DFT results

## NaLiPb₂S₃ in No. 8
PET-MAD-S 1.6 (machine-learned potential) results
bulk modulus B: 24 GPa

## NbNi₄Co in No. 216
DFT-PBEsol results
ρ: 9.281 g/cc
nearest-neighbor distance averaged over all atoms: 2.427 Å
a-axis lattice constant: 6.516 Å
average Ni-site bond length (6 nearest neighbors): 2.304 Å

## NaAu₃ZrTe₄ in No. 111, -3.6% biaxial strain in the (100) plane
DFT-PBEsol results
electron effective mass m*: 0.35 mₑ

## Pd3WSe5 in R3
DFT-r2SCAN results
electronic DOS in a window of about ±0.2 eV centered on the Fermi energy: 0.480 states/eV per atom

## HfMo₆P₄ in No. 187
DFT (LDA) results
remark: doubtful: it includes the strain energy of another functional's geometry
formation energy per atom: -0.7 eV atom⁻¹

## La₂FePdGe₄ in No. 38, spins ferromagnetic
DFT-PBEsol results
V/N: 20 A^3/atom

## Ba2PrRuO6 in P4/mmm, +4.5% uniaxial strain along [100]
DFT-PBEsol results
remark: doubtful: the run may have ended in a false, metastable or unconverged electronic or spin state
magnetic moment: 0.1 μB/atom

## VCoGe2 in P4/nmm, -1% biaxial strain in the (001) plane
HISS results
theoretical electronic band gap: 0.0 eV